First-principles data

Task: estimate the DFT (PBEsol) result for Ta2LiNaO6 (P4/mmm, #123).
Answer: lowest optical phonon at the zone centre (negative if imaginary) -202.9 cm⁻¹ and mean electronic relative permittivity 5.281